Computed values

- In-Ga-Zn oxide (amorphous, 3:1:1 metal atomic ratio), Ga atom (bonded to 5 O at 1.85 to 2.16 Å), defect-free, melt-quenched sample 2: r2SCAN (remark: such values missed their lab check; a learned potential made the glass) ⁷¹Ga QCC (C_Q) -16.3 MHz, quadrupolar asymmetry 0.79
- an O vacancy with added 2 H near the interface of amorphous Al2O3 on amorphous SiO2, 0.6 Å into the amorphous Al2O3 from interface 1: HSE06 (remark: one site in one model) net spin magnetic moment in charge state 0 0.00 Bohr magnetons
- gas-phase ion-pair formation e⁻ + InH2(SMe) → InH(SMe)⁺ + H⁻ + e⁻: CCSD(T)//ωB97X-D3(BJ) (remark: not checked against measurements) thermochemical reaction threshold ΔE(0 K) 8.98 eV
- m-HfO2, Ba_Hf center, charge -2, atom: Hf with 7 O at 2.01 to 2.36 Å, 3.4 Å from the defect: r2SCAN ΔSCF (remark: such values missed their lab check, which had only other elements; the frozen core may make Hf's shifts 10 to 20% too large) change in hafnium 4f binding energy from its perfect-crystal value -0.63 eV, Hf 4f BE shift due to initial-state effects, relative to the perfect lattice -0.60 eV, final-state term of the Hf 4f CLS (referenced to the defect-free bulk) -0.03 eV
- (La, Ta)-codoped t-ZrO2 (P42/nmc) with dopants on 3.12% and 3.12% of cation sites, respectively, stress-free, Zr30LaTaO64 SQS supercell, one configuration: PBEsol (remark: the same calculation in r2SCAN+rVV10 missed its lab check) ⟨ε^S⟩, static relative permittivity 61.9, smallest principal value of εr^S (static) 21.3, ε2^S (static, ε1^S ≤ ε2^S ≤ ε3^S, principal values) 79.8, largest principal static dielectric constant at fixed strain 84.6
- a 5-atom W cluster on Ti(0001), lowest form found, unreacted with the surface: PBEsol (remark: the same calculation in r2SCAN+rVV10 missed its lab check; rests on an intact structure that is metastable against reacting with the surface; the program warned about an electronic state; the slab's magnetism may be an artefact) dissociation energy into adsorbed 3-atom and 2-atom clusters 1.37 eV
- In-Ga-Zn oxide (amorphous, 2:1:2 metal atomic ratio), In atom (bonded to 5 O and 1 H; to 6 O without the defect; 2.15 Å from the defect) at an O vacancy holding two H (charge +2; as one H on metal and a hydroxyl; the missing O was bonded to 2 In, 1 Ga and 1 Zn; nearest metals Zn at 1.9 Å, In at 2.2 Å, Ga at 2.4 Å, In at 2.6 Å and Zn at 3.2 Å): LAK on r2SCAN geometries (remark: such values missed their lab check, which had only other elements; a learned potential made the glass) nuclear quadrupole interaction constant C_Q(¹¹⁵In) 215 MHz
- monoclinic HfO2, space group P21/c, with Si substituted on 6.25% of the cation sublattice, epitaxially strained to the (001) plane of the polar phase at +2% biaxial strain, in its own lowest-energy orientation, single Hf30Si2O64 SQS: r2SCAN+rVV10 effective coordination number of Si 4.4, mean bond length at Si sites 1.723 angstrom, effective coordination number of Hf 6.5, mean bond length at Hf sites 2.116 angstrom, effective coordination number of O 3.1, mean bond length at O sites 2.073 angstrom
- dissociative electron ionisation of an isolated SbH2F molecule into SbHF⁺, atomic hydrogen and 2 outgoing electrons: ωB97M-V//ωB97X-D3(BJ) (remark: not checked against measurements) thermochemical reaction threshold ΔE(0 K) 11.38 eV
- reaction RuCl2(CO)3* + Si* → RuCl(CO)3* + SiCl* on Ru/Si-terminated CsCl-type RuSi(110): r2SCAN+rVV10//rev-vdW-DF2 (remark: this method puts whole depositions too far uphill) reaction energy E_rxn, non-interacting separate adsorbates -1.03 eV
- zinc-blende Si0.5Ge0.5, N_Si center, ordered-alloy cell, N↑ − N↓ equivalent to 0 μB with defect charge +1 and 1 μB with defect charge 0: HISS ΔQ (+1/0) 0.67 amu^½ Å, maximum atomic displacement between charge states +1 and 0 0.02 angstrom
- polar Pca2₁ phase of Hf0.25Zr0.75O2 with 6.25 cat.% Ge, mechanically free, single SQS configuration Zr23Hf7Ge2O64, uniform polarization flip, spacer layers turn polar and polar layers turn into spacers: r2SCAN (remark: not checked against measurements; another path to the same state is lower) transition-state energy for polarization switching, relative to the initial polar state 34.1 meV per formula unit